Simulation summary

compound, symmetry, case, method, remark, result
Co3Fe4, -, "thin (001)-oriented layer, around 10 Å thick, {100} surface in the parent cubic setting, substitutional Mn on the outermost Fe sites", HSE, -, N(E) within ~0.2 eV of EF 0.126 states/eV per atom; spin polarisation near the Fermi level 76.99 %; maximum atom-resolved spin moment 4.002 μB
Al2CoCu, "Fm-3m, No. 225", "Ni_Cu, 1/8 substitution", GGA-PBEsol, -, substitution energy E_sub -1.0 eV
La5Pb3Sb, P63/mcm, "Sn substituting for Pb, 8.33% Sn", r²SCAN+SOC, -, N(E) within ~0.4 eV of EF 0.724 states/eV per atom
K2Se5, "C2/m, No. 12", -, LDA, -, "calculated direct gap Eg,dir 1.017 eV"
GeInNi, "F-43m, No. 216", "(110)-oriented surface, t_film = 4.2 Å", GGA-PBEsol, -, N(E) within ~0.2 eV of EF 0.575 states/eV per atom
SnGe11, R3, "neutral Sn vacancy, 48-atom cell", GFN1-xTB (tight binding), -, N(E) within ~0.4 eV of EF 0.240 states/eV per atom
low-cristobalite BeF2, -, "(001)-oriented surface, t_film = 5.0 Å", GGA-PBEsol, -, conduction band minimum below the vacuum level 2.2 eV
InLaOSe2, "P4/nmm, No. 129", "(101)-oriented surface, t_film = 7.8 Å", r²SCAN, -, calculated bandgap 1.7 eV
HfPdPtSc, "F-43m, No. 216", "Pt_Hf^{0}, calculated in a cell of 32 atoms", r²SCAN, -, average outward displacement of the defect's nearest neighbors 0.255 Å; maximum displacement of a host atom from its unrelaxed position 0.304 Å
NbTa6, "R-3, No. 148", "(11-20)-oriented surface, t_film = 12.3 Å", r²SCAN, -, E_surf 2.9 J/m2
CHf2N7Zr6, "P-1, No. 2", -, GGA-PBEsol, -, N(E) within ~0.4 eV of EF 0.304 states/eV per atom
CuGdO2, "P63/mmc, No. 194", "Zr_Gd, 1/8 substitution", HSE, doubtful, maximum atom-resolved spin moment 6.860 μB